Simulation summary

BiSc3SeTe5 in No. 8, free-standing 2D crystal, 1 ML
functional: r2SCAN+D3(BJ)+SOC
remark: doubtful: it includes the strain energy of another functional's geometry
E_form: -1.0 eV/atom

SnSiO4 in P2
functional: r2SCAN+D3(BJ)
remark: doubtful: it includes the strain energy of another functional's geometry
E_form: -2.3 eV/atom

NiPtSi in No. 189
functional: AM05
remark: doubtful: it relaxed to a cell whose proportions differ from the given one's by over 8%
E_form: -0.6 eV/atom

Cd6Te5S in No. 157
functional: DFT-PBEsol
E_form: -0.4 eV/atom

Na2TaNbO6 in R3
functional: MACE-MPA-0+D3(BJ) (machine-learned potential)
E_form: -2.7 eV/atom

In2Al2S5O in No. 5
functional: r2SCAN+D3(BJ)
E_form: -1.2 eV/atom

BiSbS2I2 in No. 31, free-standing 2D crystal, 1 ML
functional: PBE+D3
E_form: -0.4 eV/atom

NaLiCl2 in No. 166
functional: PBE+D3(BJ)
remark: doubtful: it includes the strain energy of another functional's geometry
E_form: -2.0 eV/atom

TaSiC2 in P63mc
functional: PET-OMat-S (machine-learned potential)
E_form: 0.1 eV/atom

Al4TaNb3Te16, free-standing 2D crystal
functional: DFT-PBEsol
E_form: -0.3 eV/atom

SnPtS4 in No. 12
functional: PBE+D3(BJ)
E_form: -0.5 eV/atom

Mo4S5Te3 in No. 6
functional: DFT (LDA)
E_form: -0.7 eV/atom

CrSiTe3 in No. 148
functional: DFT (LDA)
remark: doubtful: it includes the strain energy of another functional's geometry
E_form: -0.1 eV/atom

Cs2CrFeCl6 in C2/m
functional: SevenNet-l3i5 (machine-learned potential)
E_form: -1.4 eV/atom

Ti3InO6 in No. 146
functional: revPBE
remark: doubtful: it includes the strain energy of another functional's geometry
E_form: -2.3 eV/atom

Ga2Al3As2Sb3 in Cm
functional: PW91
remark: doubtful: it includes the strain energy of another functional's geometry
E_form: -0.3 eV/atom